DFT results

Q: What does HSE06 give for a free-standing 2D crystal of In<sub>3</sub>SbTe<sub>6</sub> (on the lattice of Bi3SbTe6)?
A: The calculated energy gap is 0.9 eV.

Q: What does HSE06 give for ZrSi<sub>4</sub>C<sub>5</sub> [#160]?
A: The calculated energy gap is 1.3 eV.